Calculations on gaseous Ni(O2CH)2 (name: bis(formato)nickel) with ωB97X-D3(BJ) (remark: a ground state's spin is unsure) yield a distance from the Ni centre to the nearest ligand O atom of 2.001 Å, a maximum Ni–O distance (central atom to ligand) of 2.040 Å, a θ_min(O–Ni–O) of 65 ° and a ∠(O–Ni–O)_max of 166 °. With ωB97X-D3(BJ), we obtain for gaseous NiO2⁺ (doublet, cation of: nickel dioxide) a distance from the Ni centre to the nearest ligand O atom of 1.665 Å, a maximum Ni–O distance (central atom to ligand) of 1.818 Å and an O–Ni–O angle of 180 °.